| Crystal | Space group | Case | Method | Remark | Result |
|---|---|---|---|---|---|
| diffusion of nickel atoms along the Σ9 coincidence-site-lattice symmetric tilt boundary (221)[1-10] in fcc aluminum | - | - | PBEsol | the same calculation in r2SCAN missed its lab check | migration barrier of the pair of substitutional Ni and a vacancy on Al sites (along [1-10]) 0.56 eV; migration barrier of the pair of substitutional Ni and a vacancy on Al sites (along [11-4]) 0.70 eV; migration barrier of the Ni interstitial or interstitialcy (along [1-10]) 0.64 eV; migration barrier of the Ni interstitial or interstitialcy (along [11-4]) 1.28 eV |
| Rh adatom on Os(0001) | - | - | RPBE | the same calculation in r2SCAN+rVV10 missed its lab check on metal adatoms | adsorption energy from the free atom (negative if bound) -4.806 eV |
| the aqueous cleavage of the Ge-Si bond of Ge(SiH3)2(OH)-SiH3 (a cluster model of SiGe) by acid hydrolysis with H3O⁺ | - | 3 further explicit waters, etchant at 1 mol/L, direct path with no adduct | ωB97M-V/SMD//B3LYP-D4 | this method missed its lab check; probably too high, as the hydronium must stay beside the bond | Gibbs energy of the reactant complex relative to the separated reactants (25 °C) 20.3 kJ/mol; Gibbs energy of the transition state relative to the separated reactants (Ge-O forms, Ge-Si breaks and H transfer, 25 °C) 181.1 kJ/mol; Gibbs energy of the product complex relative to the separated reactants (25 °C) 11.5 kJ/mol |
| first transition state in the aqueous cleavage of the Si-O bond of SiF3-OAl(OH)3⁻ (a cluster model of a silicate of Al) by H3PO4 | - | 3 further explicit waters, etchant at 1 mol/L, associative path; at this point: Si-O forms | ωB97M-V/SMD//B3LYP-D4 | - | Si-O Wiberg bond order (bond to the leaving group) 0.86; intrinsic atomic orbital charge on the central Si 2.03 e; intrinsic atomic orbital charge on the leaving O -1.06 e; Si-O Wiberg bond order (forming bond) 0.24 |
| HfZrO4 | Pc | C on O's site, on the O site with 2 Hf + 2 Zr neighbours at a mean 2.19 Å, net spin 1 μB at charge +3 and 0 μB at charge +2 | HISS | it has rearranged away from the named sites; this method missed its lab check | transition level above valence band (+3/+2) 3.59 eV; transition level below conduction band (+3/+2) 2.91 eV |
| wurtzite gallium nitride | - | pair made of a cadmium-for-gallium substitution and an indium-for-gallium substitution, q = 0, S = 1/2, approximate Cs symmetry | PBEsol on HSE06 geometries | - | net spin on all the Cd atoms 0.04 electrons; net spin on all the Ga atoms 0.00 electrons; net spin on all the In atoms 0.00 electrons; net spin on all the N atoms 0.95 electrons |
| short-circuited Rh/PbZr₀.₅Ti₀.₅O₃/Rh heterostructure (tetragonal P4mm film, all layers (001)-oriented) | - | 16 cation planes thick, ending in (Zr,Ti)O2 below and PbO above, ordered alloy, fcc Rh strained to fit the film, single domain, polarized toward the top interface, planes counted from the interface that the polarization points away from | r2SCAN+rVV10 | not checked against measurements; the electrode is strained by up to 6.0% | out-of-plane polar cation-anion offset in cation plane 13 0.35 Å; out-of-plane polar cation-anion offset in cation plane 14 0.46 Å; out-of-plane polar cation-anion offset in cation plane 15 0.35 Å; out-of-plane polar cation-anion offset in cation plane 16 0.52 Å |
| the gas-phase ligand exchange SiH2(CH3)2 + AlH3 → SiH3CH3 + AlH2(CH3) | - | - | PW6B95-D3(BJ)//ωB97X-D3(BJ) | not checked against measurements | activation enthalpy at 298 K (from separated reactants, singlet path) 72.2 kJ/mol |